NaLaHf₂O₆ (No. 121) by PBEsol -> enthalpy of formation -3.36 eV atom⁻¹